Simulation summary

As₄Cd₂SiSn (I4̄2m, tetragonal), uniaxial strain ε = +1.2% along [100] by PBEsol → frequency of the lowest Γ-point optical mode (negative values denote imaginary frequencies) 43.91 cm⁻¹
AlGa₃N₂Sb₂ (Pmm2, orthorhombic) by HSE06 → cell volume per atom 18.5 Å^3/atom
AsBeLi (P6̄m2, hexagonal) by r2SCAN+D3(BJ) → calculated band gap 0.00 eV
Al₄HfTi₂ (I4/mmm, tetragonal) by PBEsol → frequency of the lowest Γ-point optical mode (negative values denote imaginary frequencies) 99.47 cm⁻¹, phonon-induced electrical resistivity parallel to the basal plane at 300 K 42.57 μΩ·cm, ρ_ph(300 K) along c 20.90 μΩ·cm, λ 0.382, electronic MFP λ_e (T = 300 K) 4.392 nm
Pb₄SeSnTe₄ (C2/m, monoclinic) by HSE06 → cell volume per atom 33.0 Å^3/atom
TaTiPd2Cu2Al2 (P-4m2) by r2SCAN → crystallographic density D_x 8.908 g/cm3, average nearest-neighbour interatomic distance 2.654 Å, lattice constant a 4.339 Å, length of lattice vector c 6.166 Å, ⟨d⟩ from the Ta site to its 14 NNs 2.844 Å
Be2Si2P3Bi (C2) by PET-OMat-S (machine-learned potential) → G_H 54.73 GPa, Young's modulus E in the Hill approximation 132.3 GPa, Voigt-Reuss-Hill Poisson ratio ν_VRH 0.208, isotropic aggregate V_P 6.026 km/s, shear sound speed (polycrystalline) 3.658 km/s, elastic Debye temperature θ_D 450.3 K
NiSe2 (P-3m1), +2.4% biaxial strain in the (0001) plane, other dimensions held by r2SCAN+D3(BJ) → calculated band gap 0.00 eV